The point defect Mg<sub>Zr</sub> in monoclinic ZrO<sub>2</sub> (charge -1, spin 1/2, about C1 symmetry, nucleus: Zr with 7 O at 2.03 to 2.25 Å, 2.2 Å from the atom with the most spin) was studied in HSE (remark: this charge is never the stable one; the isotropic part lacks core polarization), where its Zr-91 spin-dipolar hyperfine constant A<sub>dip</sub> (A∥ = A<sub>iso</sub> + 2A_dip) equals 0.69 MHz.

The point defect Ga<sub>Hf</sub> in HfZrO<sub>4</sub> (Pc) (polar orthorhombic phase, Hf and Zr in alternate (001) planes, charge -2, spin 1/2, about C1 symmetry, nucleus: Zr with 7 O at 2.01 to 2.29 Å, 3.46 Å from the atom with the most spin) was studied in PBEsol on HSE06 geometries (remark: this charge is never the stable one; the isotropic part lacks core polarization), where its Zr-91 spin-dipolar hyperfine constant A<sub>dip</sub> (A∥ = A<sub>iso</sub> + 2A_dip) equals -0.79 MHz.